Calculated properties

r2SCAN meta-GGA gives Cu₃Al (space group No. 59) an unscreened Drude ħω_p of 8.16 eV, a minimum principal-axis bare plasma energy ħω_p,min of 7.58 eV, a −Re(ε)/Im(ε) at a wavelength of 633 nm of 2.7, a solar absorptance of an opaque sample of 22 %, a VLT (10 nm film) of 51 % and an absorptive part ε2 of the interband dielectric function averaged from 800 to 2500 nm of 21. r2SCAN meta-GGA predicts that Y3NiPt2Pb3 (space group P-62m) has an unscreened Drude ħω_p of 3.36 eV, a minimum principal-axis bare plasma energy ħω_p,min of 2.16 eV, a lowest bulk plasmon energy of 13.28 eV, a solar absorptance of an opaque sample of 43 %, a VLT (10 nm film) of 22 % and a bandwidth of hyperbolic dispersion of 0.00 eV. r2SCAN meta-GGA predicts that YPd₂Zn₅ (space group No. 71) has an unscreened Drude ħω_p of 5.57 eV, a minimum principal-axis bare plasma energy ħω_p,min of 4.80 eV, a lowest bulk plasmon energy of 11.49 eV, a −Re(ε)/Im(ε) at a wavelength of 633 nm of 1.7, a solar absorptance of an opaque sample of 25 % and a VLT (10 nm film) of 36 %. r2SCAN meta-GGA predicts that Ca₂NiSn₃ (space group No. 8) has an unscreened Drude ħω_p of 3.29 eV, a minimum principal-axis bare plasma energy ħω_p,min of 3.13 eV, a lowest bulk plasmon energy of 13.07 eV, a −Re(ε)/Im(ε) at a wavelength of 633 nm of 0.03, a solar absorptance of an opaque sample of 43 % and a VLT (10 nm film) of 24 %. r2SCAN meta-GGA gives Mg₅PdZn₄ (space group No. 123) an unscreened Drude ħω_p of 7.37 eV, a minimum principal-axis bare plasma energy ħω_p,min of 6.62 eV, a lowest bulk plasmon energy of 12.22 eV, a −Re(ε)/Im(ε) at a wavelength of 633 nm of 2.0, a solar absorptance of an opaque sample of 15 % and a VLT (10 nm film) of 23 %. r2SCAN meta-GGA gives ScZnGa (space group P-6m2) an unscreened Drude ħω_p of 5.14 eV, a minimum principal-axis bare plasma energy ħω_p,min of 4.83 eV, a lowest bulk plasmon energy of 7.30 eV, a −Re(ε)/Im(ε) at a wavelength of 633 nm of 0.01, a solar absorptance of an opaque sample of 46 % and a VLT (10 nm film) of 33 %. r2SCAN meta-GGA gives TiAs₂ (space group No. 140) an unscreened Drude ħω_p of 2.25 eV, a minimum principal-axis bare plasma energy ħω_p,min of 1.98 eV, a lowest bulk plasmon energy of 20.31 eV, a solar absorptance of an opaque sample of 48 %, a VLT (10 nm film) of 17 % and a bandwidth of hyperbolic dispersion of 0.00 eV. r2SCAN meta-GGA predicts that Ba2Mg3Zn4 (space group Cmce) has an unscreened Drude ħω_p of 2.77 eV, a minimum principal-axis bare plasma energy ħω_p,min of 2.63 eV, a lowest bulk plasmon energy of 10.00 eV, a −Re(ε)/Im(ε) at a wavelength of 633 nm of 0.86, a solar absorptance of an opaque sample of 31 % and a VLT (10 nm film) of 32 %. r2SCAN meta-GGA gives MnIr₃ (space group No. 221) an unscreened Drude ħω_p of 5.59 eV, a −Re(ε)/Im(ε) at a wavelength of 633 nm of 0.39, a solar absorptance of an opaque sample of 26 %, a VLT (10 nm film) of 12 % and an absorptive part ε2 of the interband dielectric function averaged from 800 to 2500 nm of 78. r2SCAN meta-GGA gives Ta3AsSe3 (space group P63/m) an unscreened Drude ħω_p of 1.64 eV, a minimum principal-axis bare plasma energy ħω_p,min of 1.25 eV, a lowest bulk plasmon energy of 20.94 eV, a solar absorptance of an opaque sample of 58 %, a VLT (10 nm film) of 35 % and a bandwidth of hyperbolic dispersion of 0.00 eV. r2SCAN meta-GGA predicts that Cu₃AsS (space group No. 11) has an unscreened Drude ħω_p of 4.04 eV, a minimum principal-axis bare plasma energy ħω_p,min of 2.60 eV, a lowest bulk plasmon energy of 2.39 eV, a photon-energy span of the clear window above the plasmon of 0.00 eV, a −Re(ε)/Im(ε) at a wavelength of 633 nm of 1.1 and a solar absorptance of an opaque sample of 42 %. r2SCAN meta-GGA predicts that ordered Ba₀.₂₅Sr₀.₇₅Zn (space group No. 123) has an unscreened Drude ħω_p of 4.22 eV, a minimum principal-axis bare plasma energy ħω_p,min of 4.04 eV, a lowest bulk plasmon energy of 9.19 eV, a −Re(ε)/Im(ε) at a wavelength of 633 nm of 0.66, a solar absorptance of an opaque sample of 32 % and a VLT (10 nm film) of 39 %. r2SCAN meta-GGA gives La2Ni3AuAs4 (space group P-4m2) an unscreened Drude ħω_p of 3.28 eV, a minimum principal-axis bare plasma energy ħω_p,min of 2.79 eV, a lowest bulk plasmon energy of 15.77 eV, a solar absorptance of an opaque sample of 48 %, a VLT (10 nm film) of 30 % and a bandwidth of hyperbolic dispersion of 0.00 eV. r2SCAN meta-GGA gives Ti2Pd4Pt (space group C2/m) an unscreened Drude ħω_p of 3.40 eV, a minimum principal-axis bare plasma energy ħω_p,min of 2.90 eV, a lowest bulk plasmon energy of 9.74 eV, a solar absorptance of an opaque sample of 41 %, a VLT (10 nm film) of 14 % and a bandwidth of hyperbolic dispersion of 0.00 eV. r2SCAN meta-GGA gives PtAgAuZn (space group No. 99) an unscreened Drude ħω_p of 7.36 eV, a −Re(ε)/Im(ε) at a wavelength of 633 nm of 1.1, a solar absorptance of an opaque sample of 27 %, a VLT (10 nm film) of 33 %, a bandwidth of hyperbolic dispersion of 0.00 eV and an absorptive part ε2 of the interband dielectric function averaged from 800 to 2500 nm of 28. r2SCAN meta-GGA gives La2PdPt2 (space group Immm) an unscreened Drude ħω_p of 4.26 eV, a minimum principal-axis bare plasma energy ħω_p,min of 3.63 eV, a lowest bulk plasmon energy of 10.90 eV, a solar absorptance of an opaque sample of 48 %, a VLT (10 nm film) of 32 % and a bandwidth of hyperbolic dispersion of 0.00 eV.